Simulation summary

## dipolar dissociation (DD) channel e⁻ + HfCl4(OH2) → Cl⁻ + [HfCl3(OH2)]⁺ + e⁻ (gas phase)
CCSD(T)//ωB97X-D3(BJ) results
remark: not checked against measurements
thermochemical threshold E_th(0 K): 7.71 eV

## Si2N2O in Cmc21, Sb on Si's site, net spin 0 μB at charge +1 and 1 μB at charge 0
HISS results
remark: such values missed their lab check
Franck–Condon shift d_FC in charge state +1, from the geometry of charge state 0: 1.97 eV
S_HR in charge state +1, from the geometry of charge state 0: 63
ħω_eff, charge state q = +1, along the +1/0 configuration coordinate: 28 meV
Franck–Condon shift d_FC in charge state 0, from the geometry of charge state +1: 1.92 eV
S_HR in charge state 0, from the geometry of charge state +1: 51
ħω_eff, charge state q = 0, along the +1/0 configuration coordinate: 34 meV

## BN in F-43m, C on B's site next to Mg on B's site, charge -1, spin 1/2, about C1 symmetry, nucleus: B with 4 N at 1.54 to 1.59 Å, 2.55 Å from the atom with the most spin
r2SCAN on HSE06 geometries results
remark: this charge is never the stable one; in a test radical the isotropic part was over 25% off the all-electron value
isotropic ¹¹B hyperfine coupling constant: 13.7 MHz
¹¹B anisotropic hyperfine constant b (A∥ = a + 2b): 1.95 MHz

## clean GaN(10-10), strained by −1.5% in its plane, reaction NH3(g) → NH2* + H* (dissociative adsorption; NH2 goes to the Ga atom and H to the N atom) at two bonded surface atoms (bare Ga and bare N), 1.28 nm² cell
rev-vdW-DF2//r2SCAN+rVV10 results
remark: r2SCAN+rVV10 missed its lab check on barriers; a state may be no true minimum
E_a,rev: 1.10 eV

## a single Al adatom at an A step (with a square microfacet) of Hf(0001)
RPBE results
remark: the same calculation in r2SCAN+rVV10 missed its lab check on barriers; the program warned about an electronic state; the slab's magnetism may be an artefact
hopping barrier for interlayer transport down the step, measured from the upper-edge site: 0.986 eV
step-descent barrier by exchange, from the upper step edge: 0.439 eV

## α-cristobalite SiO2(101) with 4.9 single silanols per nm², band of the bend of OH bonded to Hf (mixed with the torsion of OH bonded to Si; one mode per cell) at the reacting site after the step O-HfCl3* + H2O → O-HfCl2(OH)* + HCl (earlier: HfCl4 binds at O-H and loses Cl as HCl), 1.6 nm² cell
DFT-PBEsol results
remark: not checked against measurements; the product may have lower forms; less sure, as it couples to atoms that were held; rough, from few k-points
in-plane infrared intensity I_x + I_y per cell: 450 km/mol

## Al-substituted perovskite BaZrO3 (1 Al_Zr + 1 H_i per 8 f.u.), energetically preferred among sampled configurations, mechanically free, P1 structure
DFT-PBEsol results
remark: not checked against measurements
lowest Γ-point optical phonon frequency (41-atom cell, no LO-TO splitting): 30 cm⁻¹
ω_max(Γ) (optical modes, 41-atom cell, no LO-TO splitting): 2904 cm⁻¹

## AlN, Au substituting for Al, charge -1, spin 1/2, about C3v symmetry, nucleus: N with 3 Al at 1.86 Å and 1 Au at 2.15 Å, 2.15 Å from the atom with the most spin
r2SCAN on HSE06 geometries results
remark: in a test radical the isotropic part was over 25% off the all-electron value
¹⁴N isotropic hyperfine coupling constant: 28.6 MHz
¹⁴N dipolar HFCC A_dip (A∥ = A_iso + 2A_dip): 15.0 MHz

## reaction Ti(CH3)2(Cp)* → Ti(CH3)2* + (Cp)* on Si/Ti-terminated C54-TiSi2(131) (axes a < b < c)
harmonic transition-state theory on r2SCAN+rVV10//rev-vdW-DF2 results
remark: the same calculation in rev-vdW-DF2 missed its lab check on barriers; a much lower path may exist; DFT didn't follow the whole path
lg(k_fwd/s⁻¹) at 200 °C: -0.5
lg(k_fwd/s⁻¹) at 300 °C: 2.0
lg(k_fwd/s⁻¹) at 400 °C: 3.7
300 °C reverse rate constant per site at unit coverages, log10(k/s⁻¹): -2.8

## N_Si close to the SiO2–Si(001) interface, 1.4 Å on the Si side of interface 2, site bonded to 4 Si atoms
HISS results
remark: one site in one model; shallow levels aren't counted
equilibrium charge state at E_F = E_VBM of Si: 1 e
equilibrium defect charge for the Fermi level at E_C of Si: -1 e

## Si3H8(ads) → SiH3SiH2(ads) + SiH3(ads) on Si-terminated MoSi2(112) (tetragonal phase) precovered with 4.0×10¹⁴ N(CH3)2 per cm², lateral cell area: 1.24 nm²
harmonic transition-state theory on RPBE//rev-vdW-DF2 results
remark: only an estimate, as no saddle converged
log10 of the unblocked reaction probability per gas-surface encounter at 300 °C (no blocking by the layer): -30.4

## bare Pt(111), reaction Me* + H* → CH4 (ligand's removal by adsorbed hydrogen; following CH4 → Me* + H*), 1.07 nm² cell
transition-state theory on r2SCAN+rVV10 results
remark: not checked against measurements; its electronic state is in doubt
log10 of the rate coefficient for crossing the barrier, in s⁻¹, at 100 °C: 1.5
log10 of the rate coefficient for crossing the barrier, in s⁻¹, at 200 °C: 4.0
log10 of the rate coefficient for crossing the barrier, in s⁻¹, at 300 °C: 5.6
log10 of the rate coefficient for crossing the barrier, in s⁻¹, at 400 °C: 6.8

## gas-phase dissociative electron attachment e⁻ + LaH(NMe2)2 → LaH(NMe2) + NMe2⁻
r2SCAN-D4//ωB97X-D3(BJ) results
remark: not checked against measurements
thermochemical threshold E_th(0 K): 2.93 eV

## GaAlSb2 in P-4m2, Ni in an interstitial position, alloy with an ordered atomic arrangement
DFT-HSE06 results
remark: a lower state may be missing; spin-orbit coupling matters here, and is left out; less sure for a partly filled d or f shell; this method missed its lab check
charge-state transition level (+/0) referenced to the VBM: 0.29 eV
charge-state transition level (+/0) under the CBM: 0.80 eV

## reaction Hf(NH3)Cp2Cl* → HfCp2Cl* + NH3* on Hf/N-terminated HfN(100)
rev-vdW-DF2 results
remark: this method missed its lab check
activation energy from the adsorbed reactant: 0.50 eV

## Zn impurity at the fcc Rh Σ9 (221)[1-10] symmetric tilt GB, solute in place of Rh, solute density per area 2.31 nm⁻²
r2SCAN + Landauer transport results
remark: this method missed its lab check on pure metals' clean boundaries; may not be converged
segregation-induced change in GB specific resistance: 0.080 fΩ m²
specific resistance: 0.485 fΩ m²
mean electron reflectivity: 52.2 %
areal Landauer conductance: 1.077 ×10¹⁵ S/m²

## bixbyite In2O3 in Ia-3, Mo on In's site, charge +2, spin 1/2, on the In site with 6 O at a mean 2.19 Å, about C2 symmetry, nucleus: In with 6 O at 2.16 to 2.31 Å, 3.82 Å from the atom with the most spin, mean of 2 alike
r2SCAN on HSE06 geometries results
remark: rough, as it's sensitive to the k-mesh; the isotropic part lacks core polarization
isotropic part of the ¹¹⁵In hyperfine interaction: 9.06 MHz
¹¹⁵In dipolar hyperfine coupling T (A∥ = A_iso + 2T): 0.71 MHz

## aq. reaction producing CH3COOH + SiH2(OH)(CH3) from CH3C(O)OOH + SiH3(CH3), undissociated solutes at 1 mol L⁻¹ in pure water, no explicit solvent molecules
PBE0-D3(BJ)/SMD//B3LYP-D4 results
remark: checked against only a few measurements
ΔG at 25 °C: -417.5 kJ mol⁻¹

## zinc-blende ZnS(110) with 2/3 ML molecular H2S and 1/3 ML dissociated H2S (SH + H), ML counted per top Zn, reaction S-H* + TiCl4 → S-TiCl3* + HCl (first ligand exchange), lateral cell area of 1.22 nm²
HSE06-D3(BJ)//r2SCAN+rVV10 results
remark: r2SCAN+rVV10 missed its lab check on barriers; the reference surface relaxed to a lower form
activation barrier from the adsorbed state: 0.78 eV
apparent barrier referenced to separated reactants: -0.03 eV
E_b,rev referenced to the adsorbed products: 0.45 eV
overall kinetic barrier for reaction and desorption (largest cumulative climb between any state and a later one): 0.78 eV

## [Ag(C10H12N2O8)(H2O)]3− in water, roughly trigonal bipyramidal, singlet, ligand bound by 2 amine N and 2 carboxyl O; ligand, in any protonation state: ethylenediaminetetraacetate
B3LYP-D4/C-PCM with no outer waters results
shortest Ag–amine N bond distance: 2.407 Å
maximum Ag–N_amine distance: 2.599 Å
shortest Ag–O(carboxyl) bond length: 2.471 Å
longest Ag–O(carboxyl) bond length: 2.562 Å
Ag–O(water) bond distance: 2.425 Å

## fluorinated monoclinic HfO2(-111) surface (18.3 F/nm²), surface F atom (bonded to 2 Hf, and to Zr of the adsorbate; 0.8 Å below the adsorbate-free surface's top heavy atom) beside intact adsorbed ZrCl4, at a coverage of 0.76/nm²
r2SCAN+rVV10 results
remark: the surface is metastable, as it has a lower form; partly dissociated, with a bond stretched by over 18%
minimum F–Hf bond length: 2.13 Å
distance from F to its farthest bonded Hf neighbor: 2.18 Å
surface–adsorbate F–Zr bond length: 2.50 Å

## amorphous GaZnO_x (Ga/Zn = 1/2), Zn atom (with a share of the trapped electrons; neighbours O at 1.96, 1.99 and 2.07 Å; nearest metal Ga at 2.55 Å; 1.65 Å from the defect) at an O vacancy (charge 0; the missing O was bonded to 1 Ga and 3 Zn; nearest metals Ga at 1.4 Å, Zn at 1.6 Å, Zn at 2.2 Å, Zn at 2.3 Å and Zn at 3.2 Å)
r2SCAN ΔSCF results
remark: not checked against measurements; a learned potential made the glass
Zn 2p binding energy relative to the average for zinc in the defect-free film: -0.46 eV

## PtAl2 in Fm-3m, vacancy-mediated migration of Hf, substitutional on the Al site, paired with an Al vacancy, chemical potentials limited by the elemental phases or spontaneous vacancy formation, competing compounds neglected
DFT-r2SCAN results
remark: this method missed its lab check; diffusion in real samples may be far faster
activation energy of diffusion with equilibrium vacancies, Pt-rich: 1.89 eV
activation energy of diffusion with equilibrium vacancies, Al-rich: 3.34 eV

## unpassivated (0001) face of hexagonal La2O3, ordered monolayer of the sulfonic acid C12H26O3S (R-SO3H → RSO3* + H*, R = dodecyl, H* on a surface anion)
rev-vdW-DF2 results
remark: not checked against measurements; a small difference, which magnifies errors; at one density or more, includes a rearrangement of the surface
energy change per molecule added on taking the packing density from 2.99 to 3.74 per nm² (negative if energy is released): -4.7 eV
energy change per molecule added on taking the packing density from 3.74 to 4.99 per nm² (negative if energy is released): 0.6 eV

## α-Al2O3 in R-3c, C on Al's site next to Si on Al's site, charge -1, spin 1/2, about C1 symmetry, nucleus: Al with 6 O at 1.83 to 2.10 Å, 3.13 Å from the atom with the most spin
DFT-HSE06 results
remark: the isotropic part lacks core polarization
smallest-magnitude principal component of A(²⁷Al): 11.7 MHz
intermediate-magnitude principal value of the ²⁷Al hyperfine tensor: 11.9 MHz
largest-magnitude principal value of the ²⁷Al hyperfine tensor: 16.3 MHz

## amorphous-phase InGaZnO4, Zn atom (neighbours O at 1.92, 1.95 and 2.16 Å; H at 1.58 Å; nearest metal Ga at 2.84 Å; 1.58 Å from the defect) at an O vacancy holding one H (charge -1; as H on metal; the missing O was bonded to 2 Ga and 1 Zn; nearest metals Ga at 1.5 Å, Ga at 1.5 Å, Zn at 2.0 Å, Zn at 3.8 Å and In at 3.8 Å)
HSE06 ΔSCF on r2SCAN geometries results
remark: not checked against measurements; a learned potential made the glass; metals trap two of the electrons, and in HSE06 such forms are almost never as stable as charge +1; without the cell's charged background, about 0.2 eV higher per unit of positive charge
Zn 2p binding energy relative to the average for zinc in the defect-free film: 0.07 eV

## O vacancy near the interface of Hf0.5Zr0.5O2 on SiO2 on Si(001), 2.1 Å into the amorphous SiO2 from interface 2, the first interface of SiO2 with Hf0.5Zr0.5O2, at a site bonded to 2 Si
DFT-HSE06 results
remark: one site in one model; one charge is only metastable; includes a wider rearrangement of the stack; not converged with the cell's size; this method missed its lab check
ε(+1/0) − E_VBM, Si: -0.48 eV
(+1/0) charge transition level below the CBM of Si: 1.60 eV
(+1/0) charge transition level above the VBM of amorphous SiO2: 3.16 eV
E_C − E_t (+1/0, a-SiO2): 4.31 eV
(+1/0) charge transition level above the VBM of amorphous Hf0.5Zr0.5O2: 2.63 eV
E_C − E_t (+1/0, a-Hf0.5Zr0.5O2): 2.68 eV

## Hf0.5Zr0.5O2, tetragonal, S.G. P42/nmc, cation sites 6.25% Ba and 12.5% Nb, zero external stress, random alloy modelled by one Hf13Zr13Nb4Ba2O64 SQS
r2SCAN+rVV10 results
remark: the tetragonal cell is distorted, and is tetragonal only on average
mean q_B(Nb): 2.85 e
mean q_B(Hf): 2.73 e
mean q_B(Zr): 2.69 e
mean q_B(Ba): 1.56 e
mean q_B(O): -1.33 e

## amorphous Ga2O3, O atom (neighbours Ga at 1.83 Å (which has 4 O), Ga at 1.92 Å (4 O), Ga at 1.98 Å (5 O); 1.82 Å from the defect) at an O vacancy (charge +2; the missing O was bonded to 3 Ga; nearest metals Ga at 2.0 Å, Ga at 2.2 Å, Ga at 2.6 Å, Ga at 3.1 Å and Ga at 3.4 Å)
DFT-r2SCAN results
remark: such values missed their lab check; a learned potential made the glass
nuclear quadrupole coupling constant C_Q of ¹⁷O: 6.49 MHz
quadrupole asymmetry parameter η: 0.13

## VN in Fm-3m, (110) facet, slab thickness 15.9 Å, 1×1 surface unit cell, geometry optimized, interplanar distance at the cut 1.45 Å, mixed V/N termination on both faces, N at depth 1.51 Å from the uppermost atom
DFT-r2SCAN results
remark: a lower magnetic state may have been missed; in r2SCAN the structure is unstable, or nearly so, even before it's strained; may depend on the slab's thickness; r2SCAN probably overstates the clean faces' magnetism
outward displacement from the ideal bulk position: 0.06 Å
lateral atomic relaxation from the bulk-truncated position: 0.03 Å
net Bader charge: -1.66 e
nearest N–V separation: 1.922 Å
site-resolved magnetic moment: 0.02 μB

## cubic Sc2O3 in Ia-3, Al substituting for Sc, Sc site, CN = 6 (O), d_avg = 2.12 Å, M = 1 μB (q = +1), 0 μB (q = 0), metastable at q = +1
DFT-HSE06 results
remark: such values missed their lab check
ħω_eff, charge state q = +1, along the +1/0 configuration coordinate: 40 meV
Franck–Condon shift d_FC in charge state 0, from the geometry of charge state +1: 1.41 eV
S_HR in charge state 0, from the geometry of charge state +1: 26
ħω_eff, charge state q = 0, along the +1/0 configuration coordinate: 49 meV
FWHM at 0 K of the luminescence from electron capture by a centre of charge +1: 0.66 eV

## 4H-SiC in P63mc, Re on C's site, 4H polytype, quasi-cubic (k) C site, charge +3, Re relaxed off the site, no free-carrier scattering, 1e20 defects/cm³
r2SCAN + T-matrix and Boltzmann transport results
remark: this method missed its lab check on dopants that give free carriers; the defect's scattering is probably a little low
average phonon-defect scattering rate at 2 THz due to force-constant changes only: 0.24 ns⁻¹
average phonon-defect scattering rate at 3 THz due to force-constant changes only: 1.3 ns⁻¹
average phonon-defect scattering rate at 4 THz due to force-constant changes only: 5.0 ns⁻¹
average phonon-defect scattering rate at 6 THz due to force-constant changes only: 120 ns⁻¹
average phonon-defect scattering rate at 8 THz due to force-constant changes only: 140 ns⁻¹
average phonon-defect scattering rate at 12 THz due to force-constant changes only: 190 ns⁻¹